Computed values

| Crystal | Symmetry | Case | Method | Remark | Result |
|---|---|---|---|---|---|
| Mo adatom on freestanding 1H-MoS2 (monolayer, ε = 6% biaxial tension) with one S vacancy on each side, nearest to each other | - | where it lands | r2SCAN+rVV10 | the spin state depends on the k-mesh | Hirshfeld moment of Mo 0.50 μB; net spin moment 0 μB |
| O vacancy near the amorphous HfO2/amorphous In2O3 interface | - | 0.6 Å into the amorphous In2O3 from interface 1 | HSE06 | one site in one model; shallow levels aren't counted; a lower structure may be missing | stable charge across the gap of amorphous In2O3 2 e |
| a 3-atom Cu cluster on bare RuAl(110) | - | unreacted with the surface | RPBE | the same calculation in r2SCAN+rVV10 missed its lab check | energy of the heaped or upright form less the flat-lying form 0.97 eV |
| Cu substituting for Al at the Σ9 (221)[1-10] symmetric tilt grain boundary in CsCl-type NiAl | - | one solute atom per 0.74 nm² | RPBE | not checked against measurements; the cut leaves faces that lie above the crystal's plain ones | Rice-Wang change in the work of separation per solute atom (negative if embrittling) (solute at its most stable site on either fracture surface) -0.20 eV |
| polar o-phase (Pca21) Hf0.5Zr0.5O2 (001) film with 6 layers of metal ions and vacuum on both sides | - | polar axis c, Hf and Zr in alternate planes, with 1 × (O replaced by N on the positive face and H⁺ added on the negative face) per 26 Å² cell | r2SCAN+rVV10 | not checked against measurements | mean bond length of N bound to 4 cations (at the polarization's positive face) 2.15 Å; mean Bader charge of N bound to 4 cations (at the polarization's positive face) -1.68 e; mean bond length of O bound to 2 cations (at the polarization's positive face) 2.04 Å; mean Bader charge of O bound to 2 cations (at the polarization's positive face) -1.28 e; mean bond length of O bound to 3 cations (at the polarization's positive face) 2.14 Å; mean Bader charge of O bound to 3 cations (at the polarization's positive face) -1.37 e |
| gas-phase reaction MnBr3 → MnBr2 + Br | - | - | r2SCAN-D4//PBE0-D3(BJ) | - | bond dissociation enthalpy at 298 K 167.2 kJ/mol |
| SiI4 adsorbed on a bare CoSi2(111) slab with a Si-Co-Si surface trilayer | - | coverage 0.91 per nm², reacted: split into SiI2 (on Co and Si) and 2 × I (on Co and Si), 2 I-Si bonds opened | rev-vdW-DF2 | not checked against measurements; other products may be lower | reactive adsorption energy from the gas (negative if exothermic) -2.87 eV |
| amorphous Al2O3 with 7.2 OH per nm² | - | MoCl5 adsorbed on a full inhibitor layer of butyl(dimethylamino)dimethylsilane (bound by SiMe2(nBu)(NMe2) + H* → SiC6H15* + C2H7N; 2.7 per nm²), 1.11 nm² cell | rev-vdW-DF2//r2SCAN+rVV10 | not checked against measurements; one patch of a glass that a learned potential made; the slab has a lower form | molecular adsorption energy (negative if bound) -0.57 eV |
| beta-silicon nitride | P63/m, #176 | substitutional phosphorus impurity at the silicon site next to a substitutional oxygen impurity at the nitrogen site (PSi–ON), charge -1, spin 1/2, on the N site with 3 Si at a mean 1.73 Å, about C1 symmetry, nucleus: Si with 4 N at 1.73 to 1.75 Å, 2.88 Å from the atom with the most spin | HSE06 | this charge is never the stable one; the isotropic part lacks core polarization | isotropic ²⁹Si hyperfine coupling a -29.2 MHz; axial ²⁹Si hyperfine coupling b (A∥ = a + 2b) -2.09 MHz |
| W(110) with 5.3 Cl/nm² on the terrace | - | etch step *WCl3 + *Cl → WCl4(g) (the W is an adatom, and takes Cl from the terrace), 1.13 nm² cell | RPBE//r2SCAN+rVV10 | not checked against measurements | activation barrier (from the start of the path) 0.74 eV; reverse barrier (from the adsorbed products) 0.12 eV |
| trigonal Te | P3121 | interstitial P | r2SCAN+rVV10 | - | distance from the P atom to its nearest neighbour, Te (charge +3) 2.47 Å; distance from the P atom to its nearest neighbour, Te (charge +1) 2.44 Å; distance from the P atom to its nearest neighbour, Te (charge 0) 2.43 Å; distance from the P atom to its nearest neighbour, Te (charge -1) 2.43 Å |
| gas-phase DEA channel Nb(SiH3)F4 + e⁻ → NbF4⁻ + SiH3 | - | - | B2GP-PLYP-D3(BJ)//ωB97X-D3(BJ) | not checked against measurements | thermochemical threshold energy at 0 K 0.25 eV |
| the aqueous equilibrium [WO2(OH)2(H2O)2] + C4H6O5 ⇌ [WO(C4H4O5)(OH)2] + 3 H2O | - | ligand, in any protonation state: L-malate | ωB97M-V/SMD//B3LYP-D4 with 12 explicit outer waters | not checked against measurements, and ωB97M-V/SMD's mean absolute error on binding constants is 1.8 log units | log10 of the equilibrium constant at 25 °C 4.9; standard Gibbs energy of reaction at 25 °C -28.2 kJ/mol |
| the reaction NiO(dmap)* → Ni(dmap)* + O* on Ni(111) | - | dmap: 1-dimethylamino-2-propoxide | r2SCAN+rVV10//rev-vdW-DF2 | this method puts whole depositions too far uphill | reaction energy (each species adsorbed separately) 0.26 eV |
| HCl adsorbate on Ge(111) with a complete Ge–H termination layer | - | coverage 0.80 per nm², intact | ωB97M-V//r2SCAN+rVV10 | not checked against measurements | adsorption energy (negative if bound) -0.13 eV |
| gaseous Ti(MeCp)I3 | - | name: triiodo(methylcyclopentadienyl)titanium | ωB97M-V without VV10//ωB97X-D3(BJ) | not checked against measurements | mean static electronic polarizability 31.0 Å³ |
| reaction dmpd* + O* → CH3C(CH)CHC(CH2)CH3* + OH* on Ru(0001) | - | dmpd: 2,4-dimethylpentadienyl | rev-vdW-DF2 | this method missed its lab check | activation barrier from the separately adsorbed reactants 1.46 eV |
| LiTaO3 (lithium tantalate) | R3c, #161 | LiNbO3-type structure, in uniaxial strain normal to (0001), lateral lattice held | PBEsol | not checked against measurements; in r2SCAN an instability sets in before the peak | ideal strength in uniaxial strain (first peak of the true stress) 30.6 GPa; engineering tensile strain at the peak stress 21 % |
| amorphous In-Ga-Zn oxide (In:Ga:Zn = 2:1:1) | - | O atom (bonded to 1 In, 1 Ga and 1 Zn; 3.79 Å from the defect) at interstitial H (charge -1; as H on metal; nearest metals Ga at 1.8 Å, In at 2.0 Å, Zn at 2.5 Å, In at 3.1 Å and Ga at 3.2 Å) | LAK on r2SCAN geometries | such values missed their lab check; a learned potential made the glass; usually not the lowest form at this charge | quadrupole coupling C_Q of ¹⁷O 4.51 MHz |
| an O vacancy with added F near the interface of amorphous Al2O3 on amorphous In3GaZn2O8 | - | 1.3 Å into the amorphous Al2O3 from interface 1 | r2SCAN | one site in one model; a nearby site is lower; a lower state of another sort isn't counted; a lower structure may be missing; not checked against measurements | binding energy (positive if bound) relative to a free F atom (Fermi level at the VBM of amorphous In3GaZn2O8) 4.62 eV; binding energy (positive if bound) relative to a free F atom (Fermi level at mid-gap of amorphous In3GaZn2O8) 5.21 eV; binding energy (positive if bound) relative to a free F atom (Fermi level at the CBM of amorphous In3GaZn2O8) 5.80 eV |
| a 2-atom Ta cluster on a free monolayer of MoS2, with one top S in 16 missing | - | unreacted with the surface | PBEsol | the same calculation in r2SCAN+rVV10 missed its lab check; only one of the forms has an atom in the vacancy; rests on an intact structure that is metastable against reacting with the surface; the program warned about an electronic state; the flat form isn't level | energy of the heaped or upright form less the flat-lying form 4.57 eV |
| gas-phase reaction SiClBrI⁻ → SiClI⁻ + Br | - | - | ωB97M-V//ωB97X-D3(BJ) | not checked against measurements | dissociation energy at 0 K 3.83 eV |
| gaseous AlH2(nBu) | - | name: butyldihydridoaluminium | binary-encounter-Bethe (BEB) theory on Hartree-Fock orbitals with an ωB97M-V threshold | not checked against measurements | peak total electron-impact ionization cross section 14.5 Å²; electron energy at the peak of the ionization cross section 69 eV |
| the gas-phase reaction B(OEt)3 + NH3 → B(NH2)(OEt)2 + EtOH | - | - | r2SCAN-D4//PBE0-D3(BJ) | not checked against measurements; the barrier from the reactants' complex may be much higher | activation enthalpy at 298 K (one step, from separated reactants) 93.0 kJ/mol |